Compound & Method & Shortest bond from adsorbate C to surface Ni [Å] & Shortest bond from adsorbate C to surface Al [Å] & Shortest bond from adsorbate N to surface Al [Å] & Shortest bond from adsorbate N to surface Ni [Å] & Longest C-H bond length within the adsorbate [Å] & Longest C-N bond length within the adsorbate [Å] \\
\hline
CH3NCH adsorbed on Al/Ni-terminated NiAl(110) & rev-vdW-DF2 & 1.96 & 2.25 & 1.93 & 2.05 & 1.11 & 1.47 \\